{"formula": "AlSb", "sg": "F-43m", "case": "S on Sb's site", "xc": "DFT-HSE06", "remark": "this method missed its lab check on levels", "ZPL energy for hole capture by the 0 charge state [eV]": 1.50, "Franck–Condon relaxation energy on hole trapping by the 0 charge state [eV]": 0.11, "average phonon energy for hole capture in charge state 0 [meV]": 31, "lower bound on the Huang–Rhys factor S for hole capture in charge state 0": 3.6, "classical barrier ΔEb for non-radiative hole capture in the 0 charge state [eV]": 4.19, "PL peak position for radiative hole capture by the 0 charge state [eV]": 1.38}